beta-Si$_{3}$N$_{4}$ in P6$_{3}$/m, H interstitial defect complexed with an O interstitial defect, charge +1, C1 symmetry, atom: the defect's H, with 1 O as neighbours
functional: DFT-r2SCAN
H···A distance (A = nearest acceptor faced by O–H, here N): 2.04 Å
O···N separation in the O–H···N contact with the nearest acceptor that the bond faces: 2.71 Å
angle at H between the donor O and the nearest acceptor (N) that the O-H group faces: 124 deg